clean (10-10)-oriented AlN surface, surface Al atom (bonded to 3 N, and to F of the adsorbate; 0.8 Å below the adsorbate-free surface's top heavy atom; one of 3 alike) beside reacted F2 (split into 2 × F (on Al)), at a coverage of 1.08/nm² by PBEsol ΔSCF on r²SCAN+rVV10 geometries (remark: its lab check passed, but had no case like this; other products may be lower) => core-level Al 2p3/2 binding-energy shift (relative to the substrate's own line) 0.62 eV
Al<sub>2</sub>O<sub>3</sub>(0001) (α phase, clean surface), surface Al atom (bonded to 3 O, and to Cl of the adsorbate; 0.3 Å above the adsorbate-free surface's top heavy atom) beside intact adsorbed SiH3Cl, at a coverage of 0.73/nm² by r²SCAN ΔSCF on r²SCAN+rVV10 geometries (remark: its lab check passed, but had no case like this; partly dissociated, with a bond stretched by over 18%; at best metastable, as a reacted form is lower; a bond of the surface opens) => core-level Al 2p3/2 binding-energy shift (relative to the substrate's own line) -0.29 eV, initial-state part of the Al 2p3/2 shift (relative to the substrate's own line) -0.59 eV, final-state (screening) part of the Al 2p3/2 shift (relative to the substrate's own line) 0.30 eV